Ni substituting for Cu in PdCuF6 [R-3] (1 in 4) was studied in PBEsol, where its substitution energy equals -0.72 eV.

The point defect Zr_Sb (3-fold site) in stibnite Sb2S3 (1 in 16) was studied in PET-OMAD-S+D3(BJ) (machine-learned potential), where its substitution energy equals -3.65 eV.

Within LDA, the point defect Ga_Sn in SnGe5SeTe5 [Pm] (1 in 4) (remark: doubtful: it includes the strain energy of another functional's geometry) is found to have a substitution energy of 0.02 eV.

Si substituting for Al in Ru3Al2B2 [Cmmm] (1 in 10) was studied in r2SCAN, where its substitution energy equals 0.65 eV.

The point defect Cu_Pt (10-fold site) in Pt8Al2Si [P-1] (1 in 24) was studied in PET-OMat-S (machine-learned potential), where its substitution energy equals 0.24 eV.

The point defect Si_As (site 2 of 6) in In6AlAs6Sb [Cm] (1 in 18) was studied in PBEsol, where its substitution energy equals 1.32 eV.

Cl substituting for O in La4O [R-3m] (1 in 7) was studied in MACE-MPA-0 (machine-learned potential), where its substitution energy equals 2.84 eV.

Within AM05, the point defect Au_Ag (site 2 of 3) in Ca4MgAg3 [P4/mmm] (1 in 12) (remark: doubtful: it includes the strain energy of another functional's geometry) is found to have a substitution energy of -0.85 eV.

Within SevenNet-0 (machine-learned potential), the point defect Li_Pd (next to 7 Mg, 6 Pd and 1 Sn) in Mg5Pd6Sn [P2/m] (1 in 12) (remark: doubtful) is found to have a substitution energy of 0.76 eV.

Cl substituting for Se (site 2 of 3) in Rb2Sb2SSe3 [P1] (1 in 12) was studied in r2SCAN, where its substitution energy equals -0.66 eV.

Within r2SCAN-L, the point defect Hf_Ta (site 2 of 4) in Ta4Nb4AsP7 [Cm] (1 in 8) (remark: doubtful: it includes the strain energy of another functional's geometry) is found to have a substitution energy of -0.42 eV.

Within MACE-MPA-0 (machine-learned potential), the point defect I_Te (next to 3 Ge and 3 Te) in GeSb2Te4 [R-3m] (1 in 16) is found to have a substitution energy of -0.51 eV.

Within PBEsol, Mn substituting for Ag in RbKAg2Te2 [P-3m1] (1 in 8) is found to have a substitution energy of 1.61 eV.

The point defect Se_As (site 2 of 4) in BaIn2As2 [P2/m] (1 in 16) was studied in PET-OMAD-S (machine-learned potential), where its substitution energy equals -0.62 eV.

Within HSE06, the point defect Ru_Rh in fcc Rh (1 in 27) (remark: doubtful: it includes the strain energy of another functional's geometry) is found to have a substitution energy of -0.06 eV.

The point defect Te_Sb (next to 4 Ga) in InGa4As2Sb3 [I-4m2] (1 in 15) was studied in r2SCAN (remark: doubtful), where its substitution energy equals -0.04 eV.

Within r2SCAN+D3(BJ)-ATM, the point defect Te_Se (site 1 of 2) in Pd3AgSe6 [R3] (1 in 24) is found to have a substitution energy of 0.06 eV.

Within r2SCAN+D3(BJ), the point defect Au_Ca in orthorhombic CaGe2O5 (1 in 4) is found to have a substitution energy of 9.36 eV.

Within r2SCAN, the point defect Hg_Ag in Mg3La4Ag [P4/mmm] (1 in 4) is found to have a substitution energy of -0.61 eV.

Within r2SCAN+SOC, Bi substituting for Sb in Sc4CSb2 [I4/mmm] (1 in 10) (remark: doubtful: it includes the strain energy of another functional's geometry) is found to have a substitution energy of 0.67 eV.

Within r2SCAN, H substituting for O (4-fold site) in wolframite-type InVO4 [P2/c] (1 in 32) is found to have a substitution energy of 3.01 eV.

The point defect Al_Cd (site 2 of 3) in Cd3Zn2S3Te2 [Cm] (1 in 9) was studied in PBEsol (remark: doubtful), where its substitution energy equals 0.36 eV.

Si substituting for Ge in Mg2GeO4 [Fd-3m] (1 in 8) was studied in PBEsol+D3(BJ), where its substitution energy equals -3.04 eV.

Within LDA, the point defect Ta_Zr in ZrSnPtS6 [P3m1] (1 in 4) (remark: doubtful: it includes the strain energy of another functional's geometry) is found to have a substitution energy of 1.74 eV.